We ran hybrid DFT (HSE06) on Zn on Si's site near the interface of amorphous SiO2 on amorphous InGaZnO4 (1.0 Å into the amorphous SiO2 from interface 1, at a site bonded to 4 O, Fermi level at the VBM of amorphous InGaZnO4, against hcp Zn and Si) (remark: one site in one model; a hybrid's energy for a metal is a doubtful reference; not checked against measurements) and found that its formation energy (charge -1) is 9.98 eV.
We ran optB88-vdW//rev-vdW-DF2 on Rh(C2H4)2_ad on the RhAl(110) facet terminated by both Al and Rh in the presence of 11.9 preadsorbed aluminum atoms per nm² (1.01 nm² cell) (remark: the same calculation in rev-vdW-DF2 missed its lab check on clean surfaces) and found that its formation energy (against Rh(s), CH4(g) and H2(g)) is 2.10 eV and its change in adsorption energy from the clean surface (positive if weaker) is -1.02 eV.